Calculated properties

- ordered Al0.5Ga0.5N in P2_1/m: vdW-DF-C09 (remark: doubtful: it includes the strain energy of another functional's geometry) ΔHf -0.15 eV per atom
- TiSn2 in Fddd: DFT-LDA (remark: doubtful: it includes the strain energy of another functional's geometry) ΔHf -0.30 eV per atom
- ZnGeAs2 in R3m: DFT (PBEsol) ΔHf -0.07 eV per atom [expt.: ZnGeAs2 (I-42d): formation enthalpy -73.2 kJ/mol, or -0.19 eV/atom]
- ordered Ti0.5Zr0.5N in P-6m2: HSE06 hybrid DFT (remark: doubtful: it includes the strain energy of another functional's geometry) ΔHf -1.71 eV per atom